First-principles data

Q: What does GGA-PBEsol give for neutral Pb_{Te} (site 4 of 4) in triclinic Pb₆SSeTe₄ (space group P1, triclinic) (periodic cell with 36 atoms)?
A: The average displacement of first-nearest-neighbor atoms away from the defect site is -0.017 Å and the displacement d$_{max}$ of the most displaced host atom is 0.064 Å.

Task: estimate the r2SCAN meta-GGA result for $\mathrm{v_{Hg}}$ (q = 0) in a sheet of HgI$_2$ (mercuric iodide) (24 atoms per supercell) (remark: doubtful: the result may have an error that comes from the set-up or the analysis).
Answer: average displacement of first-nearest-neighbor atoms away from the defect site -0.583 Å